Computed values

## single Cu adatom at an A-type step on Cu(111) with 50% W in the edge row, at every other site
transition-state theory on RPBE with PBEsol's prefactor results
remark: the same calculation in r2SCAN+rVV10 missed its lab check on barriers; the slab's magnetism may be an artefact; the added element's arrangement is assumed; the prefactor is assumed, and may be tenfold off
rate per path of descending the step by exchange (25 °C): 7.2e+08 s⁻¹
rate per path of descending the step by exchange (100 °C): 3.6e+09 s⁻¹
rate per path of descending the step by exchange (250 °C): 2.2e+10 s⁻¹
rate per path of descending the step by exchange (400 °C): 6.1e+10 s⁻¹